First-principles data

β-Ga2O3 (C2/m), Pb on Ga's site, octahedral Ga site, charge +1, no free-carrier scattering, 1e20 defects/cm³ by r²SCAN + T-matrix and Boltzmann transport (remark: this method missed its lab check on dopants that give free carriers; the defect's scattering is probably a little low; the longest shear waves are probably too slow) => mean phonon-defect scattering rate (1 THz) 0.66 ns⁻¹
ZnInGaO4 (R3m, #160), yttrium replacing indium, ordered host, 1×10²⁰ defects per cm³ in charge state 0 by PBEsol (partly with r²SCAN force constants) + T-matrix and Boltzmann transport (remark: the same calculation in r2SCAN missed its lab check; the real, disordered material conducts heat much less well) => mean phonon-defect scattering rate (3 THz) 8.8 ns⁻¹